Co4Al5Si (C2/m) by DFT-r2SCAN → net magnetic moment 0.00 μB per atom
orthorhombic MnVO4 (No. 63) by r2SCAN+U → net magnetic moment 0.00 μB per atom